## Ba2TiOS3 (space group #71)
PBEsol results
electron effective mass: 0.88 m0

## Bi2Br4ICl (space group #8)
r2SCAN+D3(BJ) results
electron effective mass: 0.71 m0

## GeSi4C5 (space group #44)
PBEsol results
remark: doubtful
electron effective mass: 0.29 m0

## BaPbHf2O6 (space group #44)
PBEsol results
electron effective mass: 0.40 m0

## Sr2Ca2Mg2SbAsP2 (space group Cm)
SOGGA results
electron effective mass: 0.30 m0

## Sr2AgAuO4 (space group #12)
r2SCAN results
electron effective mass: 1.26 m0

## Cs2PbBr4 (space group C2/m)
r2SCAN results
remark: doubtful
electron effective mass: 0.69 m0

## Cd2Pb2SeTe3 (space group #160)
r2SCAN results
electron effective mass: 0.61 m0

## Hf3TeSe5 (space group P31m)
r2SCAN+D3(BJ) results
electron effective mass: 0.47 m0

## InAl3As2SbP (space group #6)
LDA results
electron effective mass: 0.12 m0

## BaTiV2O8 (space group P-3m1)
r2SCAN+rVV10 results
electron effective mass: 1.08 m0

## KSeO2H (space group #11)
PBEsol results
remark: doubtful
electron effective mass: 1.09 m0